DFT results

Crystal; Space group; Functional; Result; experimental value
Nb5Ir4Pd; P4/mmm; GGA-PBEsol; "C33 443.3 GPa; C44 142.6 GPa; Poisson's ratio ν_H in the Hill approximation 0.311; polycrystalline longitudinal sound velocity 5.395 km s⁻¹; shear sound speed (polycrystalline) 2.824 km s⁻¹; Debye characteristic temperature from elastic data 376.2 K"; -
Ti2Ru3Ga; P-3m1; GGA-PBEsol; "C33 367.1 GPa; C44 103.5 GPa; Poisson's ratio ν_H in the Hill approximation 0.312; polycrystalline longitudinal sound velocity 6.272 km s⁻¹; shear sound speed (polycrystalline) 3.278 km s⁻¹; Debye characteristic temperature from elastic data 454.8 K"; -
PdAuNiSn2; P3m1; GGA-PBEsol; "C33 204.1 GPa; C44 20.88 GPa; Poisson's ratio ν_H in the Hill approximation 0.410; polycrystalline longitudinal sound velocity 3.748 km s⁻¹; shear sound speed (polycrystalline) 1.461 km s⁻¹; Debye characteristic temperature from elastic data 188.0 K"; -
Hf3W3C4Si2; P3m1; HSE; "C33 357.3 GPa; C44 190.3 GPa; Poisson's ratio ν_H in the Hill approximation 0.305"; -
Ir2PdGa3; P4/mmm; GGA-PBEsol; "C33 246.6 GPa; C44 52.93 GPa; Poisson's ratio ν_H in the Hill approximation 0.367; polycrystalline longitudinal sound velocity 4.575 km s⁻¹; shear sound speed (polycrystalline) 2.099 km s⁻¹; Debye characteristic temperature from elastic data 292.2 K"; -
tetragonal SrMoO4; -; r²SCAN; "C33 108.5 GPa; C44 36.40 GPa; Poisson's ratio ν_H in the Hill approximation 0.290; polycrystalline longitudinal sound velocity 5.090 km s⁻¹; shear sound speed (polycrystalline) 2.766 km s⁻¹; Debye characteristic temperature from elastic data 375.4 K"; C33 = 104.19 GPa (single crystal), C44 = 35 GPa (tetragonal), Poisson's ratio = 0.3, longitudinal speed of sound = 5.079 km/s (Hill average from single-crystal elastic constants, ultrasonic pulse), transverse speed of sound = 2.712 km/s (Hill average from single-crystal elastic constants, ultrasonic pulse), Debye temperature = 252 K (scheelite, from elastic constants)
Ta4Ru; I4/m; GGA-PBEsol; "C33 342.9 GPa; C44 88.95 GPa; Poisson's ratio ν_H in the Hill approximation 0.342; polycrystalline longitudinal sound velocity 4.595 km s⁻¹; shear sound speed (polycrystalline) 2.252 km s⁻¹; Debye characteristic temperature from elastic data 294.6 K"; -
Hf2MnB2; P4/mbm; GGA-PBEsol; "C33 412.1 GPa; C44 197.0 GPa; Poisson's ratio ν_H in the Hill approximation 0.204; polycrystalline longitudinal sound velocity 6.075 km s⁻¹; shear sound speed (polycrystalline) 3.704 km s⁻¹; Debye characteristic temperature from elastic data 531.3 K"; -